Formula, Space group, Case, Method, Remark, ⁵⁹Co nuclear quadrupole coupling constant [MHz]
anatase TiO2, "I41/amd, no. 141", "Co_Ti defect, charge -2, spin 3/2, about C2 symmetry, nucleus: Co with 6 O at 2.02 to 2.13 Å, part of the defect and with the most spin", PBEsol on HSE06 geometries, not checked against measurements; another electronic state than HSE06's, 77.3